First-principles data

Task: estimate the transition-state theory on RPBE//r2SCAN+rVV10 result for the etch step (*O)SiF3 + Cl2(g) → *OCl + SiClF3(g) (Cl2 breaking the last Si-O back bond; once the site has reacted with 1 HF) on amorphous SiO2 slab terminated with OH at an areal density of 4.1 nm⁻² (reacting Si initially has nearest neighbors F at 1.56, 1.57 and 1.58 Å and O at 1.59 Å and loses its bond to the one at 1.59 Å, 1.45 nm² cell) (remark: r2SCAN+rVV10 missed its lab check on barriers; a lower path may exist; one patch of a glass that a learned potential made; one site of one small amorphous model; the surface is metastable, as it has a lower form).
Answer: log10 of the rate of crossing the barrier in s⁻¹ (from the gas at 1 Torr, per free site, 25 °C) -62.9, log10 of the rate of crossing the barrier in s⁻¹ (from the gas at 1 Torr, per free site, 250 °C) -35.1 and log10 of the rate of crossing the barrier in s⁻¹ (from the gas at 1 Torr, per free site, 600 °C) -20.2

Task: estimate the transition-state theory on RPBE//r2SCAN+rVV10 result for the etch step (*N)SiF3 + HF(g) → *NH + SiF4(g) (HF breaking the last Si-N back bond, with a neighbouring group of the surface as the proton's relay; once the site has reacted with 2 HF; the site also has a dative bond to *NH2) on β-Si3N4(10-10) with 4.5 NH2 and 4.5 NH per nm² (1.32 nm² cell) (remark: r2SCAN+rVV10 missed its lab check on barriers; this method's largest rise lies between other states).
Answer: log10 of the rate of crossing the barrier in s⁻¹ (from the gas at 1 Torr, per free site, 250 °C) 0.2, log10 of the rate of crossing the barrier in s⁻¹ (from the gas at 1 Torr, per free site, 600 °C) 2.4, log10 of the rate constant of crossing the barrier in s⁻¹ (from the adsorbed state, 25 °C) -0.1, log10 of the rate constant of crossing the barrier in s⁻¹ (from the adsorbed state, 250 °C) 6.7 and log10 of the rate constant of crossing the barrier in s⁻¹ (from the adsorbed state, 600 °C) 10.3

Q: What does transition-state theory on rev-vdW-DF2//r2SCAN+rVV10 give for the reaction O-ZnEt* + H2O → O-Zn(OH)* + C2H6 (co-reactant's ligand exchange; following O-H* + ZnEt2 → O-ZnEt* + C2H6; the grafted Zn is bonded to one O and one OH of the surface) on hydroxylated monoclinic-phase HfO2 (-111), OH site density 2.3 per nm² terminal plus 2.3 per nm² bridging (cell cross-section 1.31 nm² parallel to the surface) (remark: r2SCAN+rVV10 missed its lab check on barriers; a higher saddle may lie on the way)?
A: The log10 of the rate of crossing the barrier in s⁻¹ (from the gas at 1 Torr, per free site, 300 °C) is 3.8, the log10 of the rate of crossing the barrier in s⁻¹ (from the gas at 1 Torr, per free site, 400 °C) is 3.5, the log10 of the rate constant of crossing the barrier in s⁻¹ (from the adsorbed state, 100 °C) is 0.9, the log10 of the rate constant of crossing the barrier in s⁻¹ (from the adsorbed state, 200 °C) is 3.5, the log10 of the rate constant of crossing the barrier in s⁻¹ (from the adsorbed state, 300 °C) is 5.2 and the log10 of the rate constant of crossing the barrier in s⁻¹ (from the adsorbed state, 400 °C) is 6.4.

Task: estimate the transition-state theory on RPBE//r2SCAN+rVV10 result for the reaction H2Se(g) → SeH* + H* (dissociative adsorption; SeH goes to the Ga atom and H to the P atom) at two bonded surface atoms (bare Ga and bare P) on bare GaP (110) surface (calculated in a cell of 1.25 square nanometers) (remark: r2SCAN+rVV10 missed its lab check on barriers).
Answer: log10 of the rate of crossing the barrier in s⁻¹ (from the gas at 1 Torr, per free site, 400 °C) 0.1, log10 of the rate of crossing the barrier in s⁻¹ (from the gas at 1 Torr, per free site, 550 °C) 0.6, log10 of the rate of crossing the barrier in s⁻¹ (from the gas at 1 Torr, per free site, 700 °C) 0.9, log10 of the rate constant of crossing the barrier in s⁻¹ (from the adsorbed state, 400 °C) 9.0, log10 of the rate constant of crossing the barrier in s⁻¹ (from the adsorbed state, 550 °C) 9.8 and log10 of the rate constant of crossing the barrier in s⁻¹ (from the adsorbed state, 700 °C) 10.3

Task: estimate the transition-state theory on RPBE//r2SCAN+rVV10 result for the reaction SiH2Cl2(g) → SiH2Cl* + Cl* (dissociative adsorption; SiH2Cl goes to the Ge atom and Cl to the B atom) at the two atoms of one dimer (bare Ge and bare B) on Ge(001)-(2×1) with all other surface sites capped by H (cell cross-section 2.56 nm² parallel to the surface) (remark: r2SCAN+rVV10 missed its lab check on barriers).
Answer: log10 of the rate of crossing the barrier in s⁻¹ (from the gas at 1 Torr, per free site, 300 °C) -5.0, log10 of the rate of crossing the barrier in s⁻¹ (from the gas at 1 Torr, per free site, 400 °C) -4.0 and log10 of the rate of crossing the barrier in s⁻¹ (from the gas at 1 Torr, per free site, 500 °C) -3.3

Task: estimate the transition-state theory on HSE06-D3(BJ)//r2SCAN+rVV10 with a CCSD(T) cluster correction result for the etch step (*Si)2(*SiH)Si• + BCl3(g) → (*Si)2(*SiH)SiCl + BCl2(g) (the dangling bond taking Cl from BCl3) on H/Si(100)-(2×1) with H-Si-Si-H dimers (computational cell spanning 1.18 nm² in the surface plane) (remark: this method missed its lab check on barriers; semilocal DFT tends to lower or remove radicals' barriers; the products lie above the transition state).
Answer: log10 of the rate of crossing the barrier in s⁻¹ (from the gas at 1 Torr, per free site, 25 °C) -11.1, log10 of the rate of crossing the barrier in s⁻¹ (from the gas at 1 Torr, per free site, 250 °C) -5.3, log10 of the rate of crossing the barrier in s⁻¹ (from the gas at 1 Torr, per free site, 600 °C) -2.0, log10 of the rate constant of crossing the barrier in s⁻¹ (from the adsorbed state, 25 °C) -6.4, log10 of the rate constant of crossing the barrier in s⁻¹ (from the adsorbed state, 250 °C) 2.1 and log10 of the rate constant of crossing the barrier in s⁻¹ (from the adsorbed state, 600 °C) 6.6

Q: What does transition-state theory on HSE06-D3(BJ)//r2SCAN+rVV10 give for the reaction GaCH3(g) + H* → GaH(CH3)* (insertion in a surface bond) at a surface Ge atom on H-covered Ge(110) (1.36 nm² cell) (remark: not checked against measurements)?
A: The log10 of the rate of crossing the barrier in s⁻¹ (from the gas at 1 Torr, per free site, 300 °C) is 1.0, the log10 of the rate of crossing the barrier in s⁻¹ (from the gas at 1 Torr, per free site, 400 °C) is 1.2, the log10 of the rate of crossing the barrier in s⁻¹ (from the gas at 1 Torr, per free site, 500 °C) is 1.4, the log10 of the rate constant of crossing the barrier in s⁻¹ (from the adsorbed state, 300 °C) is 7.1, the log10 of the rate constant of crossing the barrier in s⁻¹ (from the adsorbed state, 400 °C) is 7.9 and the log10 of the rate constant of crossing the barrier in s⁻¹ (from the adsorbed state, 500 °C) is 8.5.

Task: estimate the transition-state theory on rev-vdW-DF2//r2SCAN+rVV10 result for the reaction N-H* + Si2Cl6 → N-Si(SiCl3)Cl2* + HCl (first ligand exchange; SiCl3 = trichlorosilyl) on TiN(111), with a full layer of NH in the places of the next N (cell cross-section 0.93 nm² parallel to the surface) (remark: r2SCAN+rVV10 missed its lab check on barriers; a lower path may exist).
Answer: log10 of the rate of crossing the barrier in s⁻¹ (from the gas at 1 Torr, per free site, 100 °C) -12.0, log10 of the rate of crossing the barrier in s⁻¹ (from the gas at 1 Torr, per free site, 200 °C) -9.6, log10 of the rate of crossing the barrier in s⁻¹ (from the gas at 1 Torr, per free site, 300 °C) -8.0, log10 of the rate of crossing the barrier in s⁻¹ (from the gas at 1 Torr, per free site, 400 °C) -6.9, log10 of the rate constant of crossing the barrier in s⁻¹ (from the adsorbed state, 100 °C) -5.1 and log10 of the rate constant of crossing the barrier in s⁻¹ (from the adsorbed state, 200 °C) -1.6

Q: What does transition-state theory on rev-vdW-DF2//r2SCAN+rVV10 give for the etch step *Zr + *OH + HCl(g) → *Zr-Cl + H2O(g) (HCl turning OH into H2O; once the site has reacted with 1 HCl) on clean (001) face of ZrO2 in the monoclinic phase (computational cell spanning 1.07 nm² in the surface plane) (remark: not checked against measurements; a lower path may exist; the reference surface relaxed to a lower form; the surface is metastable, as it has a lower form)?
A: The log10 of the rate of crossing the barrier in s⁻¹ (from the gas at 1 Torr, per free site, 250 °C) is 4.3 and the log10 of the rate of crossing the barrier in s⁻¹ (from the gas at 1 Torr, per free site, 600 °C) is 3.6.

Q: What does transition-state theory on ωB97M-V//r2SCAN+rVV10 give for the ligand transfer F* + HCOOH → HCOO* + HF, which hands HCOO to a top Hf atom (originally bonded to 6 F) on amorphous-phase HfF4 (simulation cell with a 1.39 nm² cross-section parallel to the surface) (remark: r2SCAN+rVV10 missed its lab check on barriers; a lower path may exist; one site of one small amorphous model)?
A: The log10 of the rate of crossing the barrier in s⁻¹ (from the gas at 1 Torr, per free site, 350 °C) is -2.3, the log10 of the rate constant of crossing the barrier in s⁻¹ (from the adsorbed state, 150 °C) is -9.3, the log10 of the rate constant of crossing the barrier in s⁻¹ (from the adsorbed state, 250 °C) is -5.1 and the log10 of the rate constant of crossing the barrier in s⁻¹ (from the adsorbed state, 350 °C) is -2.2.

Task: estimate the transition-state theory on rev-vdW-DF2//r2SCAN+rVV10 result for the etch step *Mg + *OH + HF(g) → *Mg-F + H2O(g) (HF turning OH into H2O) on hydroxylated MgO(111), with 13.1 bridging OH per nm² (0.91 nm² cell) (remark: not checked against measurements; the saddle may be that of another motion).
Answer: log10 of the rate of crossing the barrier in s⁻¹ (from the gas at 1 Torr, per free site, 250 °C) 0.9, log10 of the rate of crossing the barrier in s⁻¹ (from the gas at 1 Torr, per free site, 600 °C) 1.9, log10 of the rate constant of crossing the barrier in s⁻¹ (from the adsorbed state, 25 °C) -5.0, log10 of the rate constant of crossing the barrier in s⁻¹ (from the adsorbed state, 250 °C) 2.9 and log10 of the rate constant of crossing the barrier in s⁻¹ (from the adsorbed state, 600 °C) 7.1

Task: estimate the transition-state theory on ωB97M-V//r2SCAN+rVV10 result for the ligand transfer F* + AlCl(CH3)2 → CH3* + AlFCl(CH3), which hands CH3 to a top Zr atom (originally bonded to 6 F) on β-ZrF4(-111) (1.80 nm² cell) (remark: r2SCAN+rVV10 missed its lab check on barriers; a higher saddle may lie on the way; a lower path may exist; the barrier may be largely the molecule's release from another site; the products lie above the transition state).
Answer: log10 of the rate of crossing the barrier in s⁻¹ (from the gas at 1 Torr, per free site, 350 °C) 4.5, log10 of the rate constant of crossing the barrier in s⁻¹ (from the adsorbed state, 150 °C) 6.6, log10 of the rate constant of crossing the barrier in s⁻¹ (from the adsorbed state, 250 °C) 7.5 and log10 of the rate constant of crossing the barrier in s⁻¹ (from the adsorbed state, 350 °C) 8.2

Q: What does transition-state theory on RPBE//r2SCAN+rVV10 give for the ligand transfer F* + SiCl3(CH3) → Cl* + SiFCl2(CH3), which hands Cl to a top Sc atom (originally bonded to 5 F) on ScF3(100) at its fivefold site (1.62 nm² cell) (remark: r2SCAN+rVV10 missed its lab check on barriers; the barrier may be largely the molecule's release from another site; this method's largest rise lies between other states)?
A: The log10 of the rate of crossing the barrier in s⁻¹ (from the gas at 1 Torr, per free site, 150 °C) is -8.8, the log10 of the rate of crossing the barrier in s⁻¹ (from the gas at 1 Torr, per free site, 250 °C) is -7.1 and the log10 of the rate of crossing the barrier in s⁻¹ (from the gas at 1 Torr, per free site, 350 °C) is -5.9.

Q: What does transition-state theory on ωB97M-V//r2SCAN+rVV10 give for the reaction O-ZnMe* + H2O → O-Zn(OH)* + CH4 (co-reactant's ligand exchange; following O-H* + ZnMe2 → O-ZnMe* + CH4; the grafted Zn is bonded to one O and two OH of the surface) on hydroxyl-covered β-Ga2O3(010) surface bearing 5.8 terminal and 5.8 bridging OH groups nm⁻² (cell cross-section 1.37 nm² parallel to the surface) (remark: r2SCAN+rVV10 missed its lab check on barriers)?
A: The log10 of the rate of crossing the barrier in s⁻¹ (from the gas at 1 Torr, per free site, 100 °C) is -4.3, the log10 of the rate of crossing the barrier in s⁻¹ (from the gas at 1 Torr, per free site, 200 °C) is -3.1, the log10 of the rate of crossing the barrier in s⁻¹ (from the gas at 1 Torr, per free site, 300 °C) is -2.4, the log10 of the rate of crossing the barrier in s⁻¹ (from the gas at 1 Torr, per free site, 400 °C) is -1.8, the log10 of the rate constant of crossing the barrier in s⁻¹ (from the adsorbed state, 100 °C) is -2.1 and the log10 of the rate constant of crossing the barrier in s⁻¹ (from the adsorbed state, 200 °C) is 1.0.

Task: estimate the transition-state theory on HSE06-D3(BJ)//r2SCAN+rVV10 result for the reaction CCl4(g) → CCl3* + Cl* (dissociative adsorption; CCl3 goes to the As atom and Cl to the In atom) at a threefold atom at the trench's edge and the dimer atom that it bears (bare In and bare As) on bare InAs(001)-β2(2×4) (cell cross-section 2.96 nm² parallel to the surface) (remark: r2SCAN+rVV10 missed its lab check on barriers; its electronic state is in doubt).
Answer: log10 of the rate of crossing the barrier in s⁻¹ (from the gas at 1 Torr, per free site, 400 °C) 1.0, log10 of the rate of crossing the barrier in s⁻¹ (from the gas at 1 Torr, per free site, 550 °C) 1.4, log10 of the rate of crossing the barrier in s⁻¹ (from the gas at 1 Torr, per free site, 700 °C) 1.6, log10 of the rate constant of crossing the barrier in s⁻¹ (from the adsorbed state, 400 °C) 7.1, log10 of the rate constant of crossing the barrier in s⁻¹ (from the adsorbed state, 550 °C) 8.1 and log10 of the rate constant of crossing the barrier in s⁻¹ (from the adsorbed state, 700 °C) 8.9

Q: What does transition-state theory on rev-vdW-DF2//r2SCAN+rVV10 give for the etch step (*C)3Si• + CF4(g) → (*C)3SiF + CF3(g) (the dangling bond taking F from CF4) on 4H-SiC(0001) surface with each topmost Si atom terminated by one H atom (computational cell spanning 0.98 nm² in the surface plane) (remark: r2SCAN+rVV10 missed its lab check on barriers; on the hexagonally stacked one of this polytype's two terraces; semilocal DFT tends to lower or remove radicals' barriers)?
A: The log10 of the rate of crossing the barrier in s⁻¹ (from the gas at 1 Torr, per free site, 25 °C) is -9.3, the log10 of the rate of crossing the barrier in s⁻¹ (from the gas at 1 Torr, per free site, 250 °C) is -3.9, the log10 of the rate of crossing the barrier in s⁻¹ (from the gas at 1 Torr, per free site, 600 °C) is -0.7 and the log10 of the rate constant of crossing the barrier in s⁻¹ (from the adsorbed state, 25 °C) is -1.2.